{"formula": "aqueous oxidation of the Si-Si bond of Si(GeH3)(SiH3)(OH)-SiH3 (a cluster model of SiGe) by peracetic acid", "case": "extra explicit H2O: 3, etchant: 1 mol/L, path: alternative to lowest found, mechanism: multistep oxidation", "xc": "LC-ωPBE-D3(BJ)/SMD//B3LYP-D4", "remark": "this method missed its lab check", "ΔG‡ at 25 °C (maximum rise in G from the reactants or any prior minimum) [kJ/mol]": 111.2}
{"formula": "an isolated pair of neutral Y and Ta atoms", "case": "lowest electronic state found", "xc": "scalar-relativistic r2SCAN", "energy difference ΔE between the second-lowest and lowest electronic configurations found at a separation of 0.35 Å [eV]": 0.86, "energy difference ΔE between the second-lowest and lowest electronic configurations found at a separation of 0.9 Å [eV]": 0.23, "energy difference ΔE between the second-lowest and lowest electronic configurations found at a separation of 1 Å [eV]": 0.94, "energy difference ΔE between the second-lowest and lowest electronic configurations found at a separation of 1.1 Å [eV]": 0.97, "energy difference ΔE between the second-lowest and lowest electronic configurations found at a separation of 1.2 Å [eV]": 0.57, "energy difference ΔE between the second-lowest and lowest electronic configurations found at a separation of 1.4 Å [eV]": 0.30}
{"formula": "W(NtBu)2(NMe2)2 adsorbed on 4H-SiC(0001), with one OH on each top Si atom", "case": "molecular adsorption, coverage 0.56 nm⁻²", "xc": "ωB97M-V//r2SCAN+rVV10", "remark": "not checked against measurements; an idealized termination", "E_ads (negative for stable adsorption) [eV]": -0.91}
{"formula": "gas-phase dissociative ionization e⁻ + AgCl(CNMe) → Ag(CNMe) + Cl⁺ + 2 e⁻", "case": "CNMe: methyl isocyanide", "xc": "B2GP-PLYP-D3(BJ)//ωB97X-D3(BJ)", "remark": "not checked against measurements", "thermodynamic threshold (T = 0 K) [eV]": 17.42}
{"formula": "cubic CoSi2 (cobalt disilicide)", "sg": "Fm-3m, No. 225", "case": "Mo diffusion by exchange with a vacancy, Co-site substitutional–vacancy pair, vacancy also on the Co site", "xc": "DFT-r2SCAN", "remark": "not checked against measurements; a structure wasn't relaxed in its final electronic state", "solute–vacancy binding energy (positive = attractive) [eV]": 0.82}
{"formula": "the reaction CH3CH2CH3* → CH3CH2CH2* + H* on Si-terminated TaSi2(10-12)", "xc": "harmonic transition-state theory on rev-vdW-DF2", "remark": "this method missed its lab check on barriers", "base-10 logarithm of the forward reaction rate constant in s⁻¹ at 200 °C": -0.6, "base-10 logarithm of the forward reaction rate constant in s⁻¹ at 300 °C": 1.5, "base-10 logarithm of the forward reaction rate constant in s⁻¹ at 400 °C": 3.0, "lg(k_rev/s⁻¹) at 300 °C, site-normalised, unit coverages": 0.7, "log10 of the reactive uptake coefficient per gas-surface collision at T = 300 °C": -10.8}
{"formula": "slab of Si(100)-(2×1) with each dimer atom capped by one H and HCl subsequently added at an areal density of 2.5 nm⁻²", "case": "recoil ejection of Cl from the surface, outermost Cl coordinated to 1 Si of the surface, kicked straight out along the normal, lateral cell area 1.18 nm², 0 K", "xc": "r2SCAN molecular dynamics", "remark": "this method missed its lab check on differences between elements' cohesive energies", "threshold recoil energy (at which the Cl leaves as Cl2(SiH)) [eV]": 4.67}
{"formula": "a-InGaZnO4 model prepared by cooling at 270 K/ps", "case": "O atom (bonded to 2 In and 1 Ga at 1.87 to 2.20 Å), defect-free, melt-quenched sample 2", "xc": "DFT-r2SCAN", "remark": "such values missed their lab check; a learned potential made the glass", "electric quadrupole coupling constant C_Q of the O-17 nucleus [MHz]": 6.02, "EFG tensor asymmetry": 0.39}
{"formula": "cubic GaAs (gallium arsenide)", "sg": "F-43m, No. 216", "case": "recoil event initiated on the arsenic sublattice, PKA coordinated by 4 Ga, 144-atom supercell, 0 K, recoil direction [0.17 -1 0.01], 48° from the direction to a bonded neighbor, impact parameter 1.6 Å with the Ga atom 4.4 Å ahead, single trajectory, PKA energy 15.7 eV", "xc": "HSE06 on r2SCAN geometries", "remark": "not checked against measurements", "trajectory maximum of E_pot − E_pot(perfect crystal) [eV]": 12.59}
{"formula": "amorphous indium gallium oxide with an atomic In:Ga ratio of 3:1", "case": "In atom (bonded to 6 O at 2.04 to 2.54 Å), defect-free, melt-quenched sample 3", "xc": "LAK on r2SCAN geometries", "remark": "such values missed their lab check, which had only other elements; a learned potential made the glass", "¹¹⁵In nuclear quadrupole coupling constant (C_Q) [MHz]": -372}
{"formula": "β-Ga2O3", "sg": "C2/m", "case": "Na on Ga's site, charge -2, on the Ga site with 6 O at 1.94 to 2.07 Å", "xc": "DFT-r2SCAN", "net atomic charge from Bader analysis for one O atom 2.1 Å from the center of the defect [e]": -1.30, "O Bader charge (mean of 3 atoms, 2.2 Å from defect centre) [e]": -1.31, "O Bader charge (mean of 2 atoms, 2.3 Å from defect centre) [e]": -1.31, "Ga Bader charge (mean of 2 atoms, 3.0 Å from defect centre) [e]": 1.99, "Ga Bader charge (mean of 2 atoms, 3.1 Å from defect centre) [e]": 2.00, "net atomic charge from Bader analysis for one Ga atom 3.2 Å from the center of the defect [e]": 1.91}
{"formula": "a Si dangling bond (backed by three O) with added Br near the interface of SiO2 on Si(001)", "case": "3.1 Å into the amorphous SiO2 from interface 1", "xc": "DFT-r2SCAN", "remark": "one site in one model; the site was built around H, so may be tight; a lower structure may be missing; not checked against measurements", "E(products) − E(reactants) for passivation by atom exchange with molecular Br2, with εF at silicon midgap [eV]": -3.24, "reaction energy for passivation by HBr with release of 1/2 H2 (EF at Si mid-gap, negative = exothermic) [eV]": -2.71}
{"formula": "single Mo-for-Ni substitution 4.2 Å under the mixed Al–Ni termination of NiAl(110)", "xc": "BEEF-vdW on rescaled rev-vdW-DF2 geometries", "remark": "the same calculation in rev-vdW-DF2 missed its lab check on pure metals", "Mo-for-Ni substitutional energy E_subst (reference states: pure solid Mo, pure ferromagnetic solid Ni) [eV]": 1.66}
{"formula": "gas-phase conversion of TiBr4 to Ti(SiHCl2)Br3 via silylation by SiH2Cl2 with release of HBr", "xc": "ωB97M-V//ωB97X-D3(BJ)", "remark": "not checked against measurements", "activation enthalpy ΔH‡ at 298 K for the singlet pathway from isolated reactants [kJ/mol]": 192.2}
{"formula": "an O vacancy near the interface of amorphous HfO2 on amorphous InGaZn4O7", "case": "6.7 Å into the amorphous InGaZn4O7 from interface 1, total charge +2, reaction: H in the O vacancy + H on a nearby anion → the vacancy + H2", "xc": "HISS", "remark": "one path at one site in one model; the reactants have a lower arrangement; not checked against measurements", "forward energy barrier [eV]": 0.63, "reaction energy, ΔE [eV]": 0.13}
{"formula": "organosilicate glass (SiCOH) with 25% of its bridges as Si-CH2-Si (Si32C16O48H32 model)", "case": "reaction Si-O + H2O → Si-OH + H-O of one molecule with one Si-O bond, single typical site: bond length 1.63 Å, Si under attack with 2 O and 2 C neighbors, departing O with 2 Si neighbors and a bond angle of 145°", "xc": "rev-vdW-DF2 on r2SCAN+rVV10 geometries", "remark": "barely checked against measurements; the glass is a bond-switching model; probably about 0.2 eV too low, to judge by coupled cluster on molecules", "ΔE‡ (relative to the separated gas molecule and glass) [eV]": 1.36, "ETS − E(lowest state of the molecule beside the bond) [eV]": 1.87}
{"formula": "Al(C2H5)2(C5H7O2) at the Al/Ir-terminated IrAl (110) surface", "case": "acac: acetylacetonate", "xc": "rev-vdW-DF2", "remark": "a bond is so stretched that an adsorbate may be little more than its pieces", "d(Al–C) in the adsorbate [angstrom]": 1.98, "longest carbon-carbon bond length in the adsorbate [angstrom]": 1.54, "longest Al–O bond in the adsorbed species [angstrom]": 1.86, "longest C–O bond in the adsorbed species [angstrom]": 1.46}
{"formula": "uncovered (111) face of copper", "case": "surface Cu atom (bonded to 9 Cu, and to Cl of the adsorbate; 0.1 Å above the adsorbate-free surface's top heavy atom) beside intact adsorbed SiMe3Cl, at a coverage of 1.14/nm²", "xc": "RPBE ΔSCF on r2SCAN+rVV10 geometries", "remark": "its lab check passed, but had no case like this", "EB(Cu 2p3/2) (EF = 0, calibrated to one experimental line) [eV]": 932.55, "Cu 2p3/2 chemical shift referenced to the substrate's own Cu 2p3/2 line [eV]": -0.27}
{"formula": "transition state for CH3CH2OH + cyclo[OSiH2OSiH2OSiH2] → CH3CH2OSiH2OSiH2OSiH2OH in the gas phase", "case": "singlet path; second reactant: a molecular model of a siloxane ring of three Si; surface modeled: silica", "xc": "ωB97X-D3(BJ)", "d(Si–O) of the forming bond [angstrom]": 1.80, "MBO(Si···O) for the bond being formed": 0.76}
{"formula": "baddeleyite-type hafnia", "case": "interstitial Ag atom, M_tot = 0 μ_B at q = +3, M_tot = 1 μ_B at q = +2", "xc": "DD-r2SCAN + one-dimensional multiphonon theory with HSE06 coupling", "remark": "the host also self-traps holes; the repulsion is overstated; such values missed their lab check badly, and real capture can be far faster", "σp (direct multiphonon, 300 K, q = +2) [cm²]": 7.8e-20}
{"formula": "amorphous gallium zinc oxide with an atomic Ga:Zn ratio of 5:1", "case": "O atom (bonded to 3 Ga and 1 Zn; to 2 Ga and 1 Zn without the defect; 3.55 Å from the defect) at interstitial H (charge -1; as a hydroxyl; nearest metals Ga at 2.3 Å, Ga at 2.4 Å, Ga at 2.4 Å, Ga at 2.9 Å and Ga at 3.0 Å)", "xc": "LAK on r2SCAN geometries", "remark": "such values missed their lab check; a learned potential made the glass; metals trap two of the electrons, and in HSE06 such forms are almost never as stable as charge +1", "electric quadrupole coupling constant C_Q of the O-17 nucleus [MHz]": 2.16}
{"formula": "electron-impact ion-pair formation from gas-phase SnH2(CO) giving SnH(CO)⁺ and H⁻", "xc": "ωB97M-V//ωB97X-D3(BJ)", "remark": "not checked against measurements", "thermodynamic threshold (T = 0 K) [eV]": 8.83}
{"formula": "alpha-quartz GeO2", "sg": "P3121", "case": "Si on Ge's site, in its lowest form at each charge", "xc": "DFT-HSE06", "remark": "not checked against measurements", "lowest eigenvalue of the elastic dipole tensor in charge state 0 (positive for lattice expansion) [eV]": -1.8, "second-largest principal component of the elastic dipole tensor for charge state 0 (positive if the defect expands the lattice) [eV]": -1.0, "largest principal value of the elastic dipole tensor in charge state 0 (positive for lattice expansion) [eV]": -0.3}
{"formula": "cubic Co (cobalt)", "sg": "Fm-3m, No. 225", "case": "B bound to a monovacancy, ferromagnetic, B with 12 Co neighbors", "xc": "PBEsol on rescaled RPBE geometries", "remark": "not checked against measurements", "binding energy of interstitial boron to the vacancy excluding ZPE (positive for attraction) [eV]": 1.54, "Eb(B–vacancy) for interstitial B (positive = attractive, incl. RPBE ZPE) [eV]": 1.64}
{"formula": "gaseous Ga(NH2)", "case": "name: amidogallium", "xc": "binary-encounter-Bethe (BEB) theory on Hartree-Fock orbitals with an ωB97M-V threshold", "remark": "not checked against measurements", "total electron ionization cross section at 70 eV [Å²]": 5.89, "total electron ionization cross section at 100 eV [Å²]": 5.70, "total electron ionization cross section at 200 eV [Å²]": 4.63, "total electron ionization cross section at 500 eV [Å²]": 2.90, "total electron ionization cross section at 1000 eV [Å²]": 1.85}
{"formula": "gaseous ScCl3", "case": "10 Pa diluted in 100 Pa N2", "xc": "ωB97M(2)//PBE0-D3(BJ)", "remark": "not checked against measurements", "lg of the equilibrium fraction of formula units occurring as monomers at 100 °C": -8.3, "lg of the equilibrium fraction of formula units occurring as monomers at 200 °C": -5.2, "lg of the equilibrium fraction of formula units occurring as monomers at 300 °C": -3.1, "lg of the equilibrium fraction of formula units occurring as monomers at 400 °C": -1.7}
{"formula": "the gas-phase reaction ReI6 → ReI5 + I", "xc": "ωB97M(2)//PBE0-D3(BJ)", "remark": "the functionals disagree widely; a species has a lower, rearranged form", "bond dissociation enthalpy, ΔH_298 [kJ/mol]": 10.2}
{"formula": "β-Si3N4(0001) slab terminated by 6.0 NH2 and 6.0 NH per square nanometer of surface", "case": "surface N atom (bonded to Si, and to W of the adsorbate; accepting an H bond from N; level with the adsorbate-free surface's top heavy atom) beside the adsorbed product of the step N-H* + WCl5 → N-WCl4* + HCl, at a coverage of 0.67/nm²", "xc": "r2SCAN+rVV10", "remark": "the product may have lower forms", "d(N–Si) [angstrom]": 1.74, "nitrogen–tungsten bond distance to the adsorbate [angstrom]": 1.74, "H···acceptor distance of the hydrogen bond accepted from N [angstrom]": 1.89}
{"formula": "a-HfO2 on a-In2O3", "case": "Hf atom (bonded to 8 O at 2.10 to 2.35 Å; 4.4 Å into the amorphous HfO2 from the interface) in a stack", "xc": "DFT-HSE06", "remark": "one small model of the interface", "Hf IAO charge (ground state) [e]": 1.55}
{"formula": "amorphous gallium zinc oxide with an atomic Ga:Zn ratio of 2:1", "case": "O atom (neighbours Ga at 1.85 Å (which has 4 O), Zn at 1.94 Å (4 O), Zn at 2.09 Å (4 O), Zn at 2.14 Å (2 O); 2.93 Å from the defect) at an O vacancy (charge 0; the missing O was bonded to 1 Ga and 2 Zn; nearest metals Zn at 1.3 Å, Ga at 1.8 Å, Zn at 2.8 Å, Ga at 3.0 Å and Zn at 3.1 Å)", "xc": "HSE06 ΔSCF on r2SCAN geometries", "remark": "not checked against measurements; a learned potential made the glass; includes a lasting rearrangement of the glass", "O 1s BE shift vs. mean O BE of the defect-free film [eV]": 0.00}
{"formula": "Pd2Al3", "sg": "P-3m1", "case": "jump of one host Pd atom into a neighboring Pd vacancy, 4.3 Å jump with fractional vector 0.33, 0.67, 0.69", "xc": "RPBE", "remark": "not checked against measurements; the jump passes through an intermediate minimum", "saddle-point energy relative to the initial state [eV]": 1.82}
{"formula": "the aqueous cleavage of the Ge-Ge bond of GeH(GeH3)2-GeH3 (a cluster model of germanium) by water", "case": "3 further explicit waters, in pure water, direct path with no adduct", "xc": "LC-ωPBE-D3(BJ)/SMD//B3LYP-D4", "remark": "this method missed its lab check; in ωB97M-V/SMD it lies below a neighboring minimum, so is no barrier from that side", "Gibbs free energy of the second transition state (H transfer) relative to the separated reactants at 25 °C [kJ/mol]": 169.8, "ΔG(separated reactants → H-transfer TS3) at 25 °C [kJ/mol]": 161.0}